Simulation summary

| Crystal | Space group | System | Theory | Result |
|---|---|---|---|---|
| LaPdPb | P-62m | - | HSE06 | DOS within ~0.2 eV of EF 0.273 states/eV per atom |
| CaSnP2O8 | C2/m | - | HSE06 | calculated maximum bandgap in the neighbourhood of the Fermi energy 5.528 eV; calculated HOMO-LUMO gap 5.528 eV |
| Pd2AsSe (001) | P21/c | 5.7 Å film | r²SCAN+rVV10 | E_vac − EF 5.07 eV |
| Sn4GeSi9 | Cm | neutral Sn-site vacancy (V(Sn)) (site 2 of 4), 42-atom cell | HSE06 | DOS within ~0.4 eV of EF 0.142 states/eV per atom |